Computed values

We ran PBEsol on MnRu7Si4 (Cm) (close pair) (remark: doubtful: the reference from which the result counts may be unsound) and found that its E$_{int}$ of the pair (< 0 for attraction) is -0.083 eV.
We ran r²SCAN+rVV10 on Re$_3$Cl$_8$F (C2/m) (middle pair) (remark: doubtful: the cell may not be fully relaxed) and found that its E$_{int}$ of the pair (< 0 for attraction) is -0.019 eV.
When Ta7Nb7V7C12P2 (P1) (middle pair) is calculated with r²SCAN (remark: doubtful: the reference from which the result counts may be unsound), the E$_{int}$ of the pair (< 0 for attraction) is -0.117 eV.
When Na$_3$Ag$_3$Mn$_3$Te$_5$S (P3) (far pair) is calculated with r²SCANh (remark: not the ground state; doubtful: it includes the strain energy of another functional's geometry), the E$_{int}$ of the pair (< 0 for attraction) is -0.041 eV.